Computed values

[DFT (r2SCAN)] SrCaRu2O6 in P4/mmm, at 4 GPa: degree of spin polarisation around E_F = -75.73 %
[DFT (PBE)] MnZn₂Si in Fm3̄m, at 12 GPa: degree of spin polarisation around E_F = -38.64 %, maximum local spin moment = 3.117 μB
[DFT (PBEsol)] VZnLa₂O₆ in P4/mmm: degree of spin polarisation around E_F = 74.29 %, maximum local spin moment = 0.770 μB
[DFT (PBEsol)] ZnCoO₂ in Cm, -2% biaxial strain in the (001) plane: degree of spin polarisation around E_F = -88.26 %, maximum local spin moment = 2.495 μB, energy relative to the unstrained structure = 3.379 meV/atom, average in-plane stress (tensile positive) = -2.479 GPa
[DFT (PBEsol)] ZnMn in Pm3̄m, +2% biaxial strain in the (110) plane (remark: doubtful): degree of spin polarisation around E_F = -30.39 %
[DFT (PBE)] hexagonal Laves phase Fe₂Hf, +2.25% uniaxial strain along [0001]: degree of spin polarisation around E_F = -6.73 %, maximum local spin moment = 1.846 μB, energy relative to the unstrained structure = 4.948 meV/atom, σ_uniaxial (tensile > 0) = 5.033 GPa
[DFT (PBE)] hexagonal FeTe in P63/mmc: degree of spin polarisation around E_F = -39.82 %, maximum local spin moment = 2.016 μB; vs lab value: FeTe (P4/nmm): ordered moment = 2.3 μB (for Fe, approximate)
[SCAN] LiLaRu2O6 in P4/mmm (remark: doubtful): degree of spin polarisation around E_F = -81.48 %
[DFT (LDA)] CoAg2Al in P3m1, at 5 GPa (remark: doubtful): degree of spin polarisation around E_F = -38.76 %, maximum local spin moment = 1.092 μB
[DFT (PBE)] BaSrTiRuO6 in P4mm, -0.75% biaxial strain in the (110) plane (remark: doubtful): degree of spin polarisation around E_F = 9.82 %, maximum local spin moment = 0.236 μB
[AM05] Ni₂Pd₄Fe₃Si₃ in P3̄m1: degree of spin polarisation around E_F = -55.43 %, maximum local spin moment = 2.786 μB
[DFT (PBEsol)] VSe₂, isolated sheet: degree of spin polarisation around E_F = -10.89 %